Calculated properties

Crystal & Symmetry & Theory & Result & experiment \\
\hline
Mg3Si2O5(OH)4 & P63cm & r2SCAN+rVV10 shifted to the HSE06 gap & refractive index at long wavelengths 1.54; electronic permittivity 2.38; refractive index at 589 nm 1.55; birefringence at long wavelengths 0.029; birefringence at 589 nm 0.029; Abbe number 82 & Mg3Si2O5(OH)4 (chrysotile): refractive index 1.55 (at 589 nm, single listed index); Mg3Si2O5(OH)4 (lizardite, P31m): size of the birefringence 0.008 (at 589 nm) \\
Rb2CrSnF6 & C2/m & r2SCAN+U shifted to the HSE06 gap & refractive index at long wavelengths 1.63; electronic permittivity 2.67; refractive index at 589 nm 1.67; birefringence at long wavelengths 0.046; birefringence at 589 nm 0.060; Abbe number 24 & - \\
cesium rubidium thallium bromide (CsRb3Tl2Br6) & #12 & r2SCAN+rVV10 shifted to the HSE06 gap & refractive index at long wavelengths 1.78; electronic permittivity 3.16; refractive index at 589 nm 1.82; birefringence at long wavelengths 0.005; birefringence at 589 nm 0.006; Abbe number 24 & - \\
thallium cerium indium chloride (TlCeIn2Cl6) & #146 & r2SCAN+U shifted to the HSE06 gap & refractive index at long wavelengths 1.80; electronic permittivity 3.22; refractive index at 589 nm 1.83; birefringence at long wavelengths 0.014; birefringence at 589 nm 0.015; Abbe number 33 & - \\
Tc2O2F3 & #15 & r2SCAN shifted to the HSE06 gap & refractive index at long wavelengths 3.06; electronic permittivity 9.36; refractive index at 589 nm 3.16; birefringence at long wavelengths 0.706; birefringence at 589 nm 0.721; onset of direct absorption at 1 per μm 1.19 eV & - \\
KPb2IO6 & #14 & r2SCAN shifted to the HSE06 gap & refractive index at long wavelengths 2.03; electronic permittivity 4.11; refractive index at 589 nm 2.08; birefringence at long wavelengths 0.043; birefringence at 589 nm 0.045; Abbe number 25 & - \\
rubidium palladium antimonide (Rb2PdSb2) & #63 & r2SCAN+rVV10 shifted to the HSE06 gap & refractive index at long wavelengths 3.08; electronic permittivity 9.50; refractive index at 589 nm 3.82; birefringence at long wavelengths 0.343; birefringence at 589 nm 1.282; onset of direct absorption at 1 per μm 1.56 eV & - \\
potassium barium vanadium sulfide (KBaVS4) & #11 & r2SCAN+rVV10 shifted to the HSE06 gap & refractive index at long wavelengths 2.31; electronic permittivity 5.36; refractive index at 589 nm 2.55; birefringence at long wavelengths 0.104; birefringence at 589 nm 0.177; onset of direct absorption at 1 per μm 2.70 eV & - \\
C10H8Cl2O3 & #9 & r2SCAN+rVV10 shifted to the HSE06 gap & refractive index at long wavelengths 1.81; electronic permittivity 3.27; refractive index at 589 nm 1.87; birefringence at long wavelengths 0.463; birefringence at 589 nm 0.557; Abbe number 16 & - \\
BaCaB2O5 & P21/c & r2SCAN shifted to the HSE06 gap & refractive index at long wavelengths 1.67; electronic permittivity 2.78; refractive index at 589 nm 1.68; birefringence at long wavelengths 0.046; birefringence at 589 nm 0.048; Abbe number 62 & - \\
Fe3Am(BO3)4 & #5 & r2SCAN+U shifted to the HSE06 gap & refractive index at long wavelengths 1.89; electronic permittivity 3.57; refractive index at 589 nm 1.93; birefringence at long wavelengths 0.069; birefringence at 589 nm 0.069; Abbe number 30 & - \\
NaGdRe4O16·4H2O & #118 & r2SCAN shifted to the HSE06 gap & refractive index at long wavelengths 1.81; electronic permittivity 3.29; refractive index at 589 nm 1.85; birefringence at long wavelengths 0.021; birefringence at 589 nm 0.022; Abbe number 32 & - \\
Sr4Nb2O9 & P-1 & r2SCAN shifted to the HSE06 gap & refractive index at long wavelengths 2.02; electronic permittivity 4.07; refractive index at 589 nm 2.07; birefringence at long wavelengths 0.036; birefringence at 589 nm 0.038; Abbe number 27 & - \\
ytterbium iron fluoride (YbFeF6) & #148 & r2SCAN+U shifted to the HSE06 gap & refractive index at long wavelengths 1.41; electronic permittivity 1.99; refractive index at 589 nm 1.42; birefringence at long wavelengths 0.002; birefringence at 589 nm 0.002; Abbe number 100 & - \\
C6H10Cl4CuN8 & #14 & r2SCAN+rVV10 shifted to the HSE06 gap & refractive index at long wavelengths 1.73; electronic permittivity 2.99; refractive index at 589 nm 1.76; birefringence at long wavelengths 0.162; birefringence at 589 nm 0.161; Abbe number 28 & - \\
cesium potassium gadolinium bromide (Cs2KGdBr6) & #225 & r2SCAN+rVV10 shifted to the HSE06 gap & refractive index at long wavelengths 1.66; electronic permittivity 2.75; refractive index at 589 nm 1.68; Abbe number 41; onset of direct absorption at 1 per μm 5.49 eV; computed onset above band gap 0.07 eV & - \\
barium scandium indium telluride (Ba2ScInTe5) & #36 & r2SCAN+rVV10 shifted to the HSE06 gap & refractive index at long wavelengths 2.83; electronic permittivity 7.99; refractive index at 589 nm 3.39; birefringence at long wavelengths 0.123; birefringence at 589 nm 0.460; onset of direct absorption at 1 per μm 1.60 eV & - \\
potassium beryllium nickel fluoride (KBe3NiF9) & #188 & r2SCAN+U shifted to the HSE06 gap & refractive index at long wavelengths 1.36; electronic permittivity 1.86; refractive index at 589 nm 1.37; birefringence at long wavelengths 0.003; birefringence at 589 nm 0.003; Abbe number 110 & - \\
HgCl2·H2O & #36 & r2SCAN+rVV10 shifted to the HSE06 gap & refractive index at long wavelengths 1.83; electronic permittivity 3.33; refractive index at 589 nm 1.87; birefringence at long wavelengths 0.164; birefringence at 589 nm 0.179; Abbe number 23 & - \\
C14H26CdN2O12 & #2 & r2SCAN+rVV10 shifted to the HSE06 gap & refractive index at long wavelengths 1.67; electronic permittivity 2.80; refractive index at 589 nm 1.71; birefringence at long wavelengths 0.331; birefringence at 589 nm 0.374; Abbe number 25 & - \\
BiAsSe3 & #160 & r2SCAN shifted to the HSE06 gap with spin–orbit coupling & refractive index at long wavelengths 5.02; electronic permittivity 25.2; refractive index at 589 nm 5.90; birefringence at long wavelengths 0.463; birefringence at 589 nm 0.431; onset of direct absorption at 1 per μm 0.59 eV & - \\
Ag3UI2F6 & #12 & r2SCAN+U shifted to the HSE06 gap & refractive index at long wavelengths 1.88; electronic permittivity 3.54; refractive index at 589 nm 1.94; birefringence at long wavelengths 0.130; birefringence at 589 nm 0.146; Abbe number 19 & - \\
lithium indium tin chloride (LiInSnCl6) & #163 & r2SCAN+rVV10 shifted to the HSE06 gap & refractive index at long wavelengths 1.99; electronic permittivity 3.94; refractive index at 589 nm 2.07; birefringence at long wavelengths 0.001; birefringence at 589 nm 0.001; Abbe number 16 & - \\
CCl3F & Pbca & r2SCAN+rVV10 shifted to the HSE06 gap & refractive index at long wavelengths 1.64; electronic permittivity 2.69; refractive index at 589 nm 1.66; birefringence at long wavelengths 0.076; birefringence at 589 nm 0.081; Abbe number 55 & - \\
lithium cadmium chloride (LiCdCl3) & #11 & r2SCAN+rVV10 shifted to the HSE06 gap & refractive index at long wavelengths 1.79; electronic permittivity 3.20; refractive index at 589 nm 1.82; birefringence at long wavelengths 0.029; birefringence at 589 nm 0.032; Abbe number 40 & - \\
C8H6Cl2O2 & #2 & r2SCAN+rVV10 shifted to the HSE06 gap & refractive index at long wavelengths 1.79; electronic permittivity 3.19; refractive index at 589 nm 1.83; birefringence at long wavelengths 0.407; birefringence at 589 nm 0.455; Abbe number 24 & - \\
C16H12Cu2HgI4N2S & C2/c & r2SCAN+rVV10 shifted to the HSE06 gap & refractive index at long wavelengths 2.07; electronic permittivity 4.27; refractive index at 589 nm 2.21; birefringence at long wavelengths 0.255; birefringence at 589 nm 0.330; onset of direct absorption at 1 per μm 2.58 eV & - \\
CaZn2(AsO4)2·4H2O & #7 & r2SCAN shifted to the HSE06 gap & refractive index at long wavelengths 1.61; electronic permittivity 2.60; refractive index at 589 nm 1.63; birefringence at long wavelengths 0.037; birefringence at 589 nm 0.038; Abbe number 53 & - \\
ScPSe3S & #2 & r2SCAN+rVV10 shifted to the HSE06 gap & refractive index at long wavelengths 2.60; electronic permittivity 6.78; refractive index at 589 nm 2.93; birefringence at long wavelengths 0.316; birefringence at 589 nm 0.476; onset of direct absorption at 1 per μm 2.13 eV & - \\
francium magnesium sulfide (Fr2Mg2S3) & #12 & r2SCAN+rVV10 shifted to the HSE06 gap & refractive index at long wavelengths 1.98; electronic permittivity 3.94; refractive index at 589 nm 2.05; birefringence at long wavelengths 0.032; birefringence at 589 nm 0.035; Abbe number 21 & - \\
BaPaMoO6 & P-31c & r2SCAN shifted to the HSE06 gap & refractive index at long wavelengths 2.10; electronic permittivity 4.43; refractive index at 589 nm 1.94; birefringence at long wavelengths 0.228; birefringence at 589 nm 0.352; onset of direct absorption at 1 per μm 1.64 eV & - \\
sodium erbium vanadium oxide (Na3ErV2O8) & #14 & r2SCAN shifted to the HSE06 gap & refractive index at long wavelengths 1.86; electronic permittivity 3.45; refractive index at 589 nm 1.90; birefringence at long wavelengths 0.024; birefringence at 589 nm 0.026; Abbe number 29 & - \\